{"formula": "MgLa2N2", "sg": "I4/mmm, #139", "xc": "PET-OMAD-S (machine-learned potential)", "bulk modulus [GPa]": 82}
{"formula": "AuInGeSe4", "sg": "I-4, #82", "xc": "PBEsol", "lattice constant a [Å]": 5.645, "lattice constant c [Å]": 11.04, "density [g/cm³]": 6.611, "mean distance to the nearest neighbour [Å]": 2.456, "mean distance from Se to its 3 nearest neighbours [Å]": 2.534}
{"formula": "CuNiO2", "sg": "Pmmm", "case": "1 + 1 superlattice", "xc": "r2SCAN", "elastic Debye temperature [K]": 394.2}
{"formula": "Co2PdNi3", "sg": "P3m1, #156", "xc": "LDA", "remark": "doubtful: it includes the strain energy of another functional's geometry", "formation energy [eV per atom]": 0.10}
{"formula": "B2 PdAl", "sg": "Pm-3m", "xc": "PET-OMat-S (machine-learned potential)", "volume [Å³ per atom]": 14.6}
{"formula": "HfNbMn2", "sg": "P4/mmm, #123", "xc": "r2SCAN", "net magnetic moment [μB per atom]": 0.13}
{"formula": "AgAu", "sg": "Pbcm, #57", "case": "2/2 SL", "xc": "r2SCAN", "density of states within about 0.4 eV of the Fermi level [states/eV per atom]": 0.270, "Poisson's ratio (Hill average)": 0.396, "longitudinal speed of sound in a polycrystal [km/s]": 3.341, "transverse speed of sound in a polycrystal [km/s]": 1.386, "elastic Debye temperature [K]": 180.0}
{"formula": "VCrB2", "sg": "Amm2", "case": "1 + 1 superlattice", "xc": "r2SCAN", "mean distance from V to its 7 nearest neighbours [Å]": 2.217}
{"formula": "Ta5V5Ru2", "sg": "Pmmm", "case": "1 + 1 superlattice", "xc": "HSE06", "formation energy [eV per atom]": -0.20}
{"formula": "K2BrCl", "sg": "P4/mmm", "case": "1 + 1 superlattice", "xc": "AM05", "mean electronic relative permittivity": 2.399, "long-wavelength refractive index (mean over directions)": 1.549, "birefringence (extraordinary less ordinary index)": -0.002}
{"formula": "Ta3W3Au2", "sg": "R-3, #148", "case": "2/2 SL", "xc": "PBEsol", "elastic Debye temperature [K]": 297.0}
{"formula": "LaFI2", "case": "two-dimensional crystal, bilayer, 180° twist, I on top of F", "xc": "HSE06+D3", "calculated smallest direct gap [eV]": 3.804, "binding energy of the two layers [J/m²]": 0.140}
{"formula": "Ge2SnPbC2", "sg": "Imm2, #44", "case": "1/1 SL", "xc": "MS-B86bl", "remark": "doubtful: the cells may differ in a second way, such as a distortion that only some of them made, so their differences needn't come from the stated change", "density of states within about 0.4 eV of the Fermi level [states/eV per atom]": 0.260}
{"formula": "ZrSeHI", "case": "two-dimensional crystal, bilayer, 180° twist, Se on top of I", "xc": "rev-vdW-DF2", "remark": "doubtful", "ionization potential [eV]": 3.18}
{"formula": "PbO", "sg": "Pmn21", "xc": "GLLB-SC", "remark": "doubtful", "mean electron effective mass [electron masses]": 0.34}
{"formula": "Cr6CoRh", "sg": "P-4m2, #115", "case": "2/2 SL", "xc": "PBEsol", "calculated band gap [eV]": 0.00}